hybrid DFT (HSE06) run on Cs3Bi2PuTe6 in C2/m finished: calculated energy gap = 2.1 eV
r2SCAN+rVV10 run on CsAuTe in Pmma, orthorhombic finished: average Bader volume of Cs = 38.9 Å³, average Bader volume of Au = 31.3 Å³, average Bader volume of Te = 46.4 Å³
DFT (r2SCAN) run on ZnIn2 in I4/mcm, tetragonal finished: mean net atomic charge of Zn from Bader analysis = -0.15 e, mean net atomic charge of In from Bader analysis = 0.07 e
DFT (r2SCAN) run on La2Si2O7 in P21/c finished: mean net atomic charge of La from Bader analysis = 2.25 e, mean net atomic charge of Si from Bader analysis = 3.32 e, mean net atomic charge of O from Bader analysis = -1.59 e
DFT (r2SCAN) run on MnAu6Al2 in C2/m, monoclinic finished: maximum spin moment within an atomic sphere = 4.16 μ_B
DFT (r2SCAN) run on Sc3NpS6 in P2_1/m, monoclinic finished: valence-band effective DOS at 300 K = 4.6e+19 cm^-3, E(VB) − E(VB−1) in the spin channel of the valence-band maximum = 0.04 eV, depth of the opposite-spin valence-band top below the VBM = 0.73 eV
DFT (r2SCAN) run on CsH3P2O7·H2O in P-1, triclinic finished: hole eff. mass (13° from a) = 12 mₑ, mh* at 16° from [11−1] = 19 mₑ
r2SCAN+SOC run on Fr2Rb2OAt2 in I4/mmm, tetragonal finished: valence-band spin splitting Δv = 0.00 meV, VB spin-splitting coefficient α = 0.00 eV Å, energy separation of the spin-split conduction bands = 0.00 meV, spin-splitting parameter α of the conduction band = 0.00 eV Å